Simulation summary

At the r2SCAN on HSE06 geometries level, Al on C's site next to a vacancy of C in C [Fd-3m] (charge -1, spin 1, about D3d symmetry, nucleus: C with 3 C at 1.51 to 1.52 Å and 1 Al at 2.02 Å, with the most spin, mean of 6 alike) shows a ∫(ρ↑ − ρ↓) dV over the atom's Voronoi cell of 0.225 electrons. At the B2GP-PLYP-D3(BJ)//ωB97X-D3(BJ) level, the gas-phase dissociative electron attachment e⁻ + SeH(NHtBu) → SeH⁻ + NHtBu (remark: not checked against measurements) shows a thermodynamic energy threshold E_thr at 0 K of 0.15 eV. At the rev-vdW-DF2 level, the elementary step cyclo[CCH(O)CH2CH2CHCHCH2CH2]* → cyclo[CCH(O)CH2CH2CCHCH2CH2]* + H* on the Rh(100) surface (remark: not checked against measurements) shows a Δ_rE for separately adsorbed species of -0.31 eV. At the HSE06-D3(BJ)//r2SCAN+rVV10 level, the ligand transfer F* + AlCl(CH3)2 → Cl* + AlF(CH3)2, which hands Cl to a top Al atom (originally bonded to 5 F; already with 1 Cl in place of as many F) on 5-fold site of α-AlF3(01-12) (in-plane supercell area: 1.92 nm2) (remark: not checked against measurements; other bonds change too) shows an energy of adsorption before the reaction step (negative if bound) of -1.75 eV. According to harmonic transition-state theory on r2SCAN+rVV10//rev-vdW-DF2, the surface reaction NH3_ads → NH2_ads + H_ads on Ru(0001) with 2.9 × 10¹⁴ cm⁻² of preadsorbed CH2CHCH2 (periodic surface cell of 1.02 square nanometres) (remark: the same calculation in rev-vdW-DF2 missed its lab check on clean surfaces' barriers; any barrier to entering the layer is left out) has a log10 γ (reaction probability per gas-phase collision with the surface, no blocking by the layer, 300 °C) of -3.2. At the ωB97M(2) with measured sublimation enthalpies and rev-vdW-DF2's formation energy of the solid level, the reaction Ti(C6H6)2(g) + 2 SiH3CH3(g) → TiSi2(s) + 2 C6H6(g) + 2 H2(g) + 2 CH4(g) (remark: the same calculation in ωB97M-V missed its lab check) shows a Δ_rH(298 K) of -2.47 eV. According to binary-encounter-Bethe (BEB) theory on Hartree-Fock orbitals with an ωB97M-V threshold, gaseous Zn(O2CH)2 (name: bis(formato)zinc) (remark: this method missed its lab check) has a total electron-impact ionization cross section at the peak of 10.9 Å². According to HSE06, the Ti_Zr-Si_Zr associate in m-ZrO2 (minimum-energy configuration at every charge state) (remark: the supercell may bias an open shell's anisotropy; not checked against measurements) has a dE_f/dε_∥ ((001) biaxial strain, tension positive, charge state -1, E_F = E_VBM) of 134 meV/% and a slope of defect formation energy vs. tensile strain, uniaxial stress along [100], charge -1, Fermi level at the valence band edge of 8 meV/%. According to LAK on r2SCAN geometries, an O atom (bonded to 1 In and 3 Zn; 2.78 Å from the defect) at an O vacancy holding one H (charge -1; as H on metal; the missing O was bonded to 1 In and 3 Zn; nearest metals Zn at 1.5 Å, Zn at 1.9 Å, In at 2.2 Å, Zn at 2.7 Å and Zn at 2.9 Å) in amorphous ternary oxide containing indium and zinc in a mole ratio of 1 to 3 (remark: such values missed their lab check; a learned potential made the glass; it may ionize in a larger cell; metals trap two of the electrons, and in HSE06 such forms are almost never as stable as charge +1) has an oxygen-17 quadrupolar coupling C_Q of -2.30 MHz. At the PBE0-D3(BJ)//ωB97X-D3(BJ) level, the gas-phase ligand exchange Pt(CH3)2(cod) + SiH3N(CH3)2 → Pt(N(CH3)2)(CH3)(cod) + SiH3CH3 (cod: 1,5-cyclooctadiene) (remark: not checked against measurements) shows a Δ_rH(298 K) of 44.7 kJ mol⁻¹. At the level of a collision-limit estimate on PBE0-D3(BJ), the gas-phase reaction Ni(C5Me5)2 → Ni(C5Me5) + C5Me5 (remark: not checked against measurements; a ground state's spin is unsure) shows a log10 of the upper limit to the high-pressure-limit rate constant (s⁻¹) at 200 °C of -17.9, a log10 of the upper limit to the high-pressure-limit rate constant (s⁻¹) at 300 °C of -11.1 and a log10 of the upper limit to the high-pressure-limit rate constant (s⁻¹) at 400 °C of -6.3. According to binary-encounter-Bethe (BEB) theory on G0W0 levels//ωB97X-D3(BJ), gaseous PhCHO (name: benzaldehyde) (remark: not checked against measurements) has a k_ion (Maxwellian electrons, k_BT = 2 eV) of 4.2e-16 m³/s, a k_ion (Maxwellian electrons, k_BT = 3 eV) of 3.3e-15 m³/s, a k_ion (Maxwellian electrons, k_BT = 5 eV) of 2.2e-14 m³/s and a k_ion (Maxwellian electrons, k_BT = 10 eV) of 1.1e-13 m³/s. At the PBE0-D3(BJ)//ωB97X-D3(BJ) level, the gas-phase dissociation RhCp(vtms)(CO) → RhCp(vtms) + CO (vtms: vinyltrimethylsilane) (remark: not checked against measurements) shows a dissociation energy at 0 K of 1.85 eV. According to HSE06-D3(BJ)//r2SCAN+rVV10, the etch step (*O)3SiF + CF2(g) → (*O)2SiF-CF2-*O (CF2 inserting into the Si-O back bond) on amorphous SiO2 with 4.1 F per nm² (at a site with one Si that starts bonded to F at 1.56, O at 1.61, O at 1.62 and O at 1.64 Å, whose 1.62 Å bond breaks, 1.45 nm² cell) (remark: not checked against measurements; one patch of a glass that a learned potential made; one site of one small amorphous model; the surface is metastable, as it has a lower form) has an energy change on adsorption of the intact reactant (negative if bound) of -0.26 eV and an E_rxn (product minus isolated reactants) of -1.41 eV. At the optB86b-vdW on r2SCAN geometries level, the point defect Cr_Zr in ZrB2 [P6/mmm] (remark: not checked against measurements; may not be converged with the cell's size) shows a defect formation energy of dissolved Cr, chemical potentials fixed by bulk Cr and bulk Zr of 3.48 eV. At the LC-ωPBE-D3(BJ)/SMD//B3LYP-D4 level, the aqueous cleavage of the Sn-O bond of Sn(CH3)(OH)2-OSn(OH)2CH3 (a cluster model of a tin-oxo resist) by HF2⁻ (microsolvated by 3 extra waters, 1 mol/L etchant, metal binds the entering ligand first) (remark: this method missed its lab check; in ωB97M-V/SMD it lies below a neighboring minimum, so is no barrier from that side; includes the metal's uptake of water; the metal may hold too few waters; forms with a further bridge, which can be much lower, were left out) shows a ΔG_TS1 referenced to the separate reactants (Sn–F bond making and H transfer, T = 25 °C) of 5.7 kJ mol⁻¹. At the r²SCAN level, O grain-boundary diffusion in bcc W, Σ9 (221)/[1-10] symmetric tilt boundary (remark: this method missed its lab check) shows an interstitial O migration energy along [1-10] of 1.55 eV and an interstitial O migration energy along [11-4] of 1.55 eV. According to optB88-vdW//rev-vdW-DF2, BF3 adsorbed on Pt(111) (remark: the same calculation in rev-vdW-DF2 missed its lab check on binding energies) has a harmonic free energy of adsorption at 10 Pa and 200 °C of 0.76 eV, a harmonic free energy of adsorption at 10 Pa and 300 °C of 0.96 eV and a harmonic free energy of adsorption at 10 Pa and 400 °C of 1.15 eV. According to PBEsol on r2SCAN geometries, amorphous ZrB2 with one added In atom (initially placed in the largest voids and relaxed, averaged over sites) (remark: not checked against measurements; a learned potential made the glass) has a dissolution energy relative to bulk In of 1.78 eV. According to r²SCAN, an O atom (bonded to 1 Ga and 2 Zn at 1.83 to 1.92 Å) in amorphous ternary oxide containing gallium and zinc in a mole ratio of 1 to 1 (undefected host, quenched structure no. 7) (remark: such values missed their lab check; a learned potential made the glass) has an oxygen-17 quadrupolar coupling C_Q of 5.18 MHz and an EFG asymmetry parameter η of 0.24. According to r2SCAN+rVV10, a single B adatom on Mo(211) (remark: the slab's magnetism may be an artefact) has a shortest distance to an Mo atom at the most stable adsorption site of 2.14 Å, an adatom z coordinate at its ground-state site, with the clean surface's topmost atom at z = 0 of 0.58 Å, a Bader partial charge at the energetically preferred site of -0.82 e and a magnitude of the adatom's Hirshfeld magnetic moment (spin only) at the lowest-energy site of 0.00 μ_B. At the RPBE on r2SCAN+rVV10 geometries level, a tetragonal P4mm BaTiO3(001) ferroelectric capacitor with Pt(001) electrodes under short-circuit boundary conditions (17 cation layers with TiO2 termination, fcc Pt coherently strained to the film in-plane, ideal abrupt interfaces, single domain, full Hf substitution of the outermost cation plane at the top interface, polarization directed away from the bottom interface) (remark: not checked against measurements; a band edge may be pinned at the Fermi level; carriers spilled into the film in r2SCAN+rVV10, so barriers and fields reflect a pinned band edge, not the interface in the reference capacitor) shows a top-interface n-type SBH change from its stoichiometric value of 0.74 eV. At the TASK on r2SCAN geometries level, Zn2SnO4 (P4122) with 6.25% of the Zn sites occupied by Hf (1.5×10²¹ cm⁻³) (periodically repeated neutral dopants, site with 6 O neighbors and point symmetry 2, r2SCAN lattice constants of the pristine host, no SOC) (remark: not checked against measurements; another form is close in energy, and other methods may prefer it) shows a free-electron density normalized to the dopant density (n/N_dop) of 2. According to HISS, a V_Ge center in the near-interface region of SiO2-on-Si0.75Ge0.25(110) with Si0.75Ge0.25 strained in plane to Si (at a depth of 4.8 Å in the Si0.75Ge0.25 from interface 1, with 1 Ge + 3 Si as nearest neighbors) (remark: one site in one model; shallow levels aren't counted; a nearby site is lower; a lower state of another sort isn't counted; the carrier is trapped on other atoms nearby) has a stable charge state at the VBM of Si0.75Ge0.25 of 0.00 e and a charge state with the lowest formation energy for E_F at the CBM of Si0.75Ge0.25 of -2 e. At the r2SCAN on r2SCAN+rVV10 geometries level, a free-standing (-111) slab of monoclinic (P21/c) Hf0.5Zr0.5O2 with 6 cation layers (Hf and Zr in alternate planes, with 2 H2O taken up on each face, doped with 2 Y for Hf and 1 O vacancy per 44 Å² cell, dopants in the middle layers) (remark: not checked against measurements; sensitive to the arrangement of H; its sign can depend on which middle layer the dopants took) shows a doping-induced shift in the vacuum-level offset (high-E_vac side minus low-E_vac side, as assigned before doping) of -0.22 eV. At the r²SCAN level, the H_i-V_O associate in HfSiO4 [I4_1/amd] (charge state +1) (remark: such values missed their lab check; the H fills the vacancy; the frozen core may make Si's shifts 10 to 20% too large) shows an initial-state ΔBE(Si 2p) vs. defect-free crystal (single atom at r = 1.6 Å from defect center) of 0.57 eV, an initial-state ΔBE(Si 2p) vs. defect-free crystal (single atom at r = 3.2 Å from defect center) of 0.34 eV and an initial-state ΔBE(Si 2p) vs. defect-free crystal (single atom at r = 4.0 Å from defect center) of 0.47 eV. At the LDA on r2SCAN+rVV10 geometries level, a hexagonal wurtzite AlN(0001) slab between the Ti-terminated (111) surfaces of two TiN electrodes shorted together (8 cation planes thick, rock-salt TiN strained to fit the film, abrupt single-domain model, with 1/3 N removed for each outermost cation at its top interface, at the bottom electrode) (remark: the same calculation in r2SCAN+rVV10 missed its lab check; sensitive to spin; includes any change in the interface's bonding) shows a change in electron barrier height on polarisation reversal (pointing away from the electrode minus towards it) of -0.24 eV. According to LDA, zb-Zn0.67Mg0.33O with 2.08% Se on the anion sublattice (no applied stress, one SQS realization with cell contents Zn32Mg16O47Se) (remark: the same calculation in HSE06 missed its lab check) has a computed energy gap (counting any defect levels) of 1.22 eV. At the ωB97M-V/SMD//B3LYP-D4 level, Si-O bond breaking by HF2⁻(aq) in SiO2 modeled as a SiF3-OSiH3 cluster (2 extra explicit H2O, [etchant] = 1 M, associative pathway) (remark: this method missed its lab check; rough, as its top isn't a saddle) shows a Gibbs free energy barrier at 25 °C (largest rise from the reactants or any preceding minimum) of 26.2 kJ mol⁻¹, a log10 of the Eyring rate constant per bond (s⁻¹) at 25 °C and 1 M etchant of 8.2 and a per-bond log_10(k_TST/L mol⁻¹ s⁻¹) at 25 °C in the dilute limit of 8.2. According to PBEsol on HSE06 geometries, a Si vacancy (charge 0; 2.1 Å into the Si from the interface; nearest its centre are Si at 1.3 Å, Si at 2.1 Å and Si at 2.2 Å) in a stack of SiO2/Si(001) interface at a compressive biaxial strain of 1.5% (remark: atoms' shifts narrowly missed their lab check; one small model of the interface) has a defect-induced initial-state Si 2p core-level shift for one atom 1.3 Å from the defect center of 0.83 eV, a defect-induced initial-state Si 2p core-level shift for one atom 2.1 Å from the defect center of 0.14 eV, a defect-induced initial-state Si 2p core-level shift for one atom 2.2 Å from the defect center of -0.81 eV, a defect-induced initial-state O 1s core-level shift for one atom 2.3 Å from the defect center of 0.10 eV, a defect-induced initial-state Si 2p core-level shift for one atom 2.4 Å from the defect center of -0.24 eV and a defect-induced initial-state O 1s core-level shift for one atom 2.9 Å from the defect center of -0.02 eV. According to binary-encounter-Bethe (BEB) theory on G0W0 levels//ωB97X-D3(BJ), gaseous CuBr2 (name: copper dibromide) (remark: not checked against measurements) has a k_ion (Maxwellian electrons, k_BT = 2 eV) of 3.1e-16 m³/s, a k_ion (Maxwellian electrons, k_BT = 3 eV) of 2.7e-15 m³/s, a k_ion (Maxwellian electrons, k_BT = 5 eV) of 1.7e-14 m³/s and a k_ion (Maxwellian electrons, k_BT = 10 eV) of 8.4e-14 m³/s. According to ωB97M-V//ωB97X-D3(BJ), the gas-phase dissociative electron attachment e⁻ + PMe2(SiMe3) → PMe(SiMe3) + CH3⁻ (remark: not checked against measurements) has a thermodynamic energy threshold E_thr at 0 K of 3.03 eV.